First-principles data

r²SCAN predicts that Ru on Ga's site in Ga3AlP4 (space group P-43m) (an ordered alloy) (remark: this charge state isn't settled) has a d<sub>NN</sub>(Ru–P) at q = -1 of 2.31 Å and an off-center distance of the Ru dopant, charge state -1 of 0.01 Å.